{"compound": "(100)-oriented body-centered tetragonal niobium dioxide surface", "space_group": "#88", "system": "O termination above O and Nb", "method": "r2SCAN meta-GGA", "work function [eV]": 3.84}